sulfur dopant occupying germanium site 3, surrounded by 4 Ti and 3 Si, in the film of an a-Ti$_{0.50}$(Si,Ge)0.50-on-Si$_{0.5}$Ge$_{0.5}$ contact (wide sample 3)
functional: HSE06 with spin–orbit coupling
segregation energy relative to the bulk: -2.30 eV
electron SBH shift: -0.0468 eV

As-doped a-Ti$_{0.33}$(Si,Ge)0.67/Si$_{0.5}$Ge$_{0.5}$ contact sample 2 (dopant on Si site 1, plane 1, coordination: 2 Ge + 2 Si)
functional: HSE06 with spin–orbit coupling
segregation energy relative to the bulk: -1.07 eV
electron SBH shift: -0.259 eV

wide sample 7 of the Se-doped a-Ti$_{0.50}$(Si,Ge)0.50/Si$_{0.5}$Ge$_{0.5}$ junction (dopant in place of Ge at film site 12, 4 Ti + 2 Ge coordination)
functional: r2SCAN (our DFT code, on VASP's structure)
segregation energy relative to the bulk: -2.20 eV
electron SBH shift: -0.0743 eV

gallium dopant replacing silicon at site 1 of atomic plane 4 (coordinated by 4 Si) at the interface between silicon and amorphous Ti$_{0.50}$Si$_{0.50}$, sample 6
functional: HSE06 with spin–orbit coupling
segregation energy relative to the bulk: -0.574 eV
electron SBH shift: 0.774 eV

B for Si in the film (site 11, with 5 Ti and 3 Si as neighbours) at a contact of amorphous Ti0.33Si0.67 on Si, sample 4
functional: r2SCAN (VASP, relaxed)
segregation energy relative to the bulk: -0.702 eV
electron SBH shift: -0.212 eV
dopant-induced volume change ΔV: -0.594 Å3

In for Si in plane 2 (site 1, with 4 Si as neighbours) at a contact of amorphous Ti0.50Si0.50 on Si, sample 16
functional: PET-MAD (a learned potential, unrelaxed)
segregation energy relative to the bulk: -0.23 eV

P-doped a-Ti$_{0.50}$(Si,Ge)0.50/Si$_{0.5}$Ge$_{0.5}$ contact sample 12 (dopant on Si site 2, plane 3, coordination: 2 Ge + 2 Si)
functional: HSE06 with spin–orbit coupling
segregation energy relative to the bulk: -0.675 eV
electron SBH shift: -0.914 eV